Calculations on Ca$_{3}$Si$_{4}$ (space group Immm, No. 71) with r²SCAN yield a reflectivity for light of wavelength 450 nm of 37 %, a reflectivity for light of wavelength 550 nm of 28 %, a reflectivity for light of wavelength 633 nm of 25 % and a reflectivity for light of wavelength 650 nm of 27 %.

Calculations on Pd5AlTe (space group P4/mmm) with r²SCAN yield a reflectivity for light of wavelength 450 nm of 58 %, a reflectivity for light of wavelength 550 nm of 64 %, a reflectivity for light of wavelength 633 nm of 67 % and a reflectivity for light of wavelength 650 nm of 68 %.

With r²SCAN, we obtain for Y$_{2}$ScCu$_{4}$Si$_{4}$ (space group Immm, No. 71) a reflectivity for light of wavelength 450 nm of 48 %, a reflectivity for light of wavelength 550 nm of 47 %, a reflectivity for light of wavelength 633 nm of 51 % and a reflectivity for light of wavelength 650 nm of 52 %.

Calculations on LaPd$_{4}$Si$_{2}$ (space group P4$_{2}$/mnm, No. 136) with r²SCAN yield a reflectivity for light of wavelength 450 nm of 52 %, a reflectivity for light of wavelength 550 nm of 53 %, a reflectivity for light of wavelength 633 nm of 54 % and a reflectivity for light of wavelength 650 nm of 55 %.

With r²SCAN+rVV10, we obtain for La$_{3}$Y$_{3}$ScSe$_{8}$ (space group R-3m, No. 166) a reflectivity for light of wavelength 450 nm of 10 %, a reflectivity for light of wavelength 550 nm of 14 %, a reflectivity for light of wavelength 633 nm of 14 % and a reflectivity for light of wavelength 650 nm of 16 %.

With r²SCAN, we obtain for V$_{2}$Ru (space group C2/m, No. 12) a reflectivity for light of wavelength 450 nm of 61 %, a reflectivity for light of wavelength 550 nm of 59 %, a reflectivity for light of wavelength 633 nm of 59 % and a reflectivity for light of wavelength 650 nm of 59 %.

Calculations on LaTc2Si2B (space group P4/mmm) with r²SCAN yield a reflectivity for light of wavelength 450 nm of 37 %, a reflectivity for light of wavelength 550 nm of 46 %, a reflectivity for light of wavelength 633 nm of 52 % and a reflectivity for light of wavelength 650 nm of 53 %.

Calculations on Zr$_{3}$Ru$_{4}$Zn (space group P4/mmm, No. 123) with r²SCAN yield a reflectivity for light of wavelength 450 nm of 51 %, a reflectivity for light of wavelength 550 nm of 50 %, a reflectivity for light of wavelength 633 nm of 52 % and a reflectivity for light of wavelength 650 nm of 53 %.

With r²SCAN, we obtain for Pt$_{12}$In$_{3}$Ge (space group P4/mmm, No. 123) a reflectivity for light of wavelength 450 nm of 60 %, a reflectivity for light of wavelength 550 nm of 68 %, a reflectivity for light of wavelength 633 nm of 63 % and a reflectivity for light of wavelength 650 nm of 62 %.

Calculations on Y6As3PSe2 (space group C2/m) with r²SCAN yield a reflectivity for light of wavelength 450 nm of 32 %, a reflectivity for light of wavelength 550 nm of 26 %, a reflectivity for light of wavelength 633 nm of 24 % and a reflectivity for light of wavelength 650 nm of 23 %.

Calculations on Hf4Ni3As8 (space group P-4m2) with r²SCAN yield a reflectivity for light of wavelength 450 nm of 52 %, a reflectivity for light of wavelength 550 nm of 55 %, a reflectivity for light of wavelength 633 nm of 58 % and a reflectivity for light of wavelength 650 nm of 58 %.

With r²SCAN, we obtain for Sc3PtGa3 (space group C2/m) a reflectivity for light of wavelength 450 nm of 43 %, a reflectivity for light of wavelength 550 nm of 50 %, a reflectivity for light of wavelength 633 nm of 52 % and a reflectivity for light of wavelength 650 nm of 54 %.

Calculations on Ba$_{3}$Au$_{4}$Ga$_{2}$ (space group C2/m, No. 12) with r²SCAN yield a reflectivity for light of wavelength 450 nm of 44 %, a reflectivity for light of wavelength 550 nm of 57 %, a reflectivity for light of wavelength 633 nm of 61 % and a reflectivity for light of wavelength 650 nm of 61 %.

With r²SCAN, we obtain for Sr$_{2}$PdCu$_{3}$Sn$_{4}$ (space group P-4m2, No. 115) a reflectivity for light of wavelength 450 nm of 40 %, a reflectivity for light of wavelength 550 nm of 57 %, a reflectivity for light of wavelength 633 nm of 67 % and a reflectivity for light of wavelength 650 nm of 68 %.

Calculations on Heusler Cu$_{2}$ZnAl with r²SCAN yield a reflectivity for light of wavelength 450 nm of 64 %, a reflectivity for light of wavelength 550 nm of 61 %, a reflectivity for light of wavelength 633 nm of 56 % and a reflectivity for light of wavelength 650 nm of 54 %.

Calculations on Hf$_{3}$Bi$_{2}$Te$_{2}$ (space group C2/m, No. 12) with r²SCAN+rVV10 yield a reflectivity for light of wavelength 450 nm of 42 %, a reflectivity for light of wavelength 550 nm of 40 %, a reflectivity for light of wavelength 633 nm of 39 % and a reflectivity for light of wavelength 650 nm of 40 %.

With r²SCAN, we obtain for WRu$_{4}$Ga$_{3}$ (space group R-3m, No. 166) a reflectivity for light of wavelength 450 nm of 54 %, a reflectivity for light of wavelength 550 nm of 53 %, a reflectivity for light of wavelength 633 nm of 51 % and a reflectivity for light of wavelength 650 nm of 50 %.

With r²SCAN+rVV10, we obtain for Ba$_{3}$Cu$_{2}$Zn$_{2}$As$_{4}$ (space group P-3m1, No. 164) a reflectivity for light of wavelength 450 nm of 36 %, a reflectivity for light of wavelength 550 nm of 42 %, a reflectivity for light of wavelength 633 nm of 44 % and a reflectivity for light of wavelength 650 nm of 44 %.

With r²SCAN, we obtain for Ti$_{6}$Ge$_{2}$As (space group P-62m, No. 189) a reflectivity for light of wavelength 450 nm of 46 %, a reflectivity for light of wavelength 550 nm of 44 %, a reflectivity for light of wavelength 633 nm of 60 % and a reflectivity for light of wavelength 650 nm of 61 %.

With r²SCAN, we obtain for TiV$_{2}$W (space group Fm-3m, No. 225) a reflectivity for light of wavelength 450 nm of 51 %, a reflectivity for light of wavelength 550 nm of 50 %, a reflectivity for light of wavelength 633 nm of 50 % and a reflectivity for light of wavelength 650 nm of 51 %.

Calculations on V2W2Mo5 (space group P-1) with r²SCAN yield a reflectivity for light of wavelength 450 nm of 57 %, a reflectivity for light of wavelength 550 nm of 57 %, a reflectivity for light of wavelength 633 nm of 60 % and a reflectivity for light of wavelength 650 nm of 60 %.

Calculations on Sc$_{6}$Rh$_{5}$Au (space group Cmmm, No. 65) with r²SCAN yield a reflectivity for light of wavelength 450 nm of 29 %, a reflectivity for light of wavelength 550 nm of 42 %, a reflectivity for light of wavelength 633 nm of 55 % and a reflectivity for light of wavelength 650 nm of 57 %.

Calculations on BaPt$_{6}$Ga$_{4}$ (space group P-6m2, No. 187) with r²SCAN yield a reflectivity for light of wavelength 450 nm of 53 %, a reflectivity for light of wavelength 550 nm of 53 %, a reflectivity for light of wavelength 633 nm of 57 % and a reflectivity for light of wavelength 650 nm of 58 %.

Calculations on La$_{2}$ZnSi (space group Imm2, No. 44) with r²SCAN yield a reflectivity for light of wavelength 450 nm of 56 %, a reflectivity for light of wavelength 550 nm of 59 %, a reflectivity for light of wavelength 633 nm of 60 % and a reflectivity for light of wavelength 650 nm of 60 %.